Calculated properties

compound  symmetry  method  result  experiment
tetragonal Lu1 O6 Sr2 Ta1  No. 87  r²SCAN  theoretical density 7.52 g/cm^3; energy above the lowest-energy combination of other phases 11 meV/atom; cohesive energy of the solid 6.73 eV per atom  -
rhombohedral La2 Sb1 Te1  No. 166  r²SCAN  theoretical density 6.29 g/cm^3; energy above the lowest-energy combination of other phases -5 meV/atom; cohesive energy of the solid 4.90 eV per atom; electronic DOS g(EF) 0.46 per eV per atom  -
tetragonal As4 Be1 Fe2 Na4  No. 121  r2SCAN+rVV10  theoretical density 3.91 g/cm^3; energy above the lowest-energy combination of other phases 64 meV/atom; cohesive energy of the solid 3.16 eV per atom  -
anti-PbO-type cobalt(II) selenide  -  r2SCAN+rVV10  theoretical density 6.23 g/cm^3; energy above the lowest-energy combination of other phases 106 meV/atom; cohesive energy of the solid 4.04 eV per atom; electronic DOS g(EF) 0.73 per eV per atom  CoSe (P63/mmc): cohesive energy = 721 kJ/mol (heats of formation); CoSe (hexagonal, P63/mmc): density = 7.65 g/cm³ (298 K)
CsCuHg2Te3  P42/mmc  r2SCAN+rVV10  theoretical density 6.78 g/cm^3; cohesive energy of the solid 2.38 eV per atom; electronic DOS g(EF) 0.004 per eV per atom  -
tetragonal La5 Sn3  No. 140  GGA-PBE  theoretical density 6.67 g/cm^3; energy above the lowest-energy combination of other phases -14 meV/atom; cohesive energy of the solid 4.54 eV per atom; electronic DOS g(EF) 1.37 per eV per atom  -
triclinic Co2 Li2 O12 S3  No. 1  r2SCAN+U  theoretical density 2.82 g/cm^3; energy above the lowest-energy combination of other phases 43 meV/atom  -
monoclinic C2 Li1 Mn1 O6  No. 13  r2SCAN+U  theoretical density 3.25 g/cm^3; energy above the lowest-energy combination of other phases 7 meV/atom  -
monoclinic F1 N1 Re1  No. 14  r²SCAN  theoretical density 10.05 g/cm^3; cohesive energy of the solid 5.37 eV per atom; electronic DOS g(EF) 0.22 per eV per atom  -
tetragonal Mn2 O6 U1  No. 136  r2SCAN+U  theoretical density 6.67 g/cm^3; energy above the lowest-energy combination of other phases -6 meV/atom  -
Ni3BP  Pnma  r²SCAN  theoretical density 7.22 g/cm^3; energy above the lowest-energy combination of other phases 215 meV/atom; cohesive energy of the solid 4.94 eV per atom; electronic DOS g(EF) 0.47 per eV per atom  -
CsCaCl3  R-3m  r2SCAN+rVV10  theoretical density 2.93 g/cm^3; cohesive energy of the solid 4.04 eV per atom  CsCaCl3 (Pm-3m): density = 2.9 g/cm³